crystal; symmetry; system; functional; remark; result
tetragonal Ba4MgO5; I4/m, No. 87; -; rSCAN; doubtful; electron effective mass m* 0.71 m_0
rhombohedral TiMoCo10; R-3, No. 148; -; r2SCAN meta-GGA; doubtful; "near-Fermi-level density of states (DOS, window half-width ≈ 0.4 eV) 0.938 states/eV per atom; DOS spin polarization near E_F -51.32 %; max. atomic spin moment m_s 1.550 Bohr magnetons"
trigonal ordered Zn0.875Hg0.125Se0.875Te0.125; P3m1, No. 156; +1% uniaxial deformation along [0001]; DFT (PBEsol); -; cell volume per atom 24.0 Å^3/atom
trigonal ordered CsLaS0.5Se1.5; P3m1, No. 156; -; WC; doubtful: it includes the strain energy of another functional's geometry; ΔH_f -1.82 eV atom⁻¹
monoclinic Sr2TiNbO6; C2/m, No. 12; -; DFT (PBEsol); -; cell volume per atom 12.3 Å^3/atom
tetragonal TiVO4; I-4m2, No. 119; biaxial ε_∥ = +0.75%, (001) plane; r2SCAN meta-GGA; -; net magnetic moment μ 0.17 Bohr magnetons per atom
tetragonal Mn2Ti2CSi2; I4/mmm, No. 139; -; r2SCAN meta-GGA; doubtful; Debye temperature derived from elastic moduli 424.9 K
monoclinic ordered Zr0.8Ti0.2O; C2/m, No. 12; -; mBEEF; -; ΔH_f -2.67 eV atom⁻¹
orthorhombic MgIn2AlSn2; Ibam, No. 72; -; PET-OMat-S (machine-learned potential); -; cell volume per atom 26.4 Å^3/atom
triclinic ordered CuSn0.5Si0.5H6; P-1, No. 2; -; r2SCAN meta-GGA; -; "D_calc 3.164 g/cm^3; mean nearest-neighbour (NN) spacing 1.623 Å; lattice constant a 4.688 Å; b 4.727 Å; lattice parameter c 6.775 Å; avg. 1NN shell distance (H site) 1.691 Å"
monoclinic ordered Zn0.5Cd0.5GePAs; C2, No. 5; -; HSE06 hybrid DFT; -; "shortest Zn–X distance (X in the first shell) 2.423 Å; longest Zn bond length in the first coordination shell 2.479 Å"
orthorhombic Ag2AuCu5; Amm2, No. 38; at a pressure of 15 GPa; r2SCAN meta-GGA; -; "589 nm reflectivity 79.24 %; Im(ñ) at 589 nm 3.519; Im(ñ) at 193 nm 1.512"